First-principles data

crystal  case  functional  remark  bond length Ru-O [Å]  shortest bond length Ru-Ru [Å]  longest bond length Ru-Ru [Å]  bond length Ru-Cl (to the adsorbate) [Å]
Ru(0001)-(2×2) with 0.25 ML of O in hcp sites  surface Ru atom (bonded to O and 9 Ru, and to Cl of the adsorbate; 1.1 Å below the adsorbate-free surface's top heavy atom) beside reacted SiMe3Cl (split into C3H9Si (on O) and Cl (on Ru)), coverage 0.99 per nm²  r2SCAN+rVV10  other products may be lower  2.01  2.57  2.87  2.70